First-principles data

perovskite yttrium scandate, Te incorporated on the Sc sublattice, 1-in-8 replacement by r2SCAN (remark: doubtful: the cell may not be fully relaxed) -> largest atomic spin magnetic moment 0.208 Bohr magnetons